1. H₅K₂N (P3m1, no. 156): PBE magnetic moment 0.00 μB per atom
2. As₇Fe₂Ge₅Rb₆ (R3m, no. 160): PBEsol magnetic moment 0.00 μB per atom